DFT results

r2SCAN+D3(BJ) predicts that VTiMoS₆ (space group #156) has a spin polarisation near the Fermi level of -22.04 % and a largest spin moment on one atom of 0.991 μB.

LDA+U gives CdNiO₂ (space group #47) (lattice fixed to that of MgNiO₂) a calculated band gap of 0.36 eV.

PET-OMat-S (machine-learned potential) predicts that WCo₇ (space group #225) has a lowest optical phonon at the zone centre (negative if imaginary) of 92.12 cm⁻¹.

DFT-r2SCAN predicts that Mn₂Pd₄InAs (space group #166) has a net magnetic moment of 1.13 μB/atom.

vdW-DF-C09 gives LiCdCl₃ (space group #36) (lattice fixed to that of LiZnCl₃) a mean electron effective mass of 0.47 m_e.

DFT-PBEsol gives Fe₅GaPb₂ (space group #139) a formation energy of 0.43 eV/atom.

HISS gives C₁₀H₁₀Br₄N₂Pt (space group #12) a calculated smallest direct gap of 2.293 eV.

DFT-PBEsol gives Na₂ScSbSe₂S₂ (space group #10) a hole mass (harmonic mean over directions) of 0.335 m_e.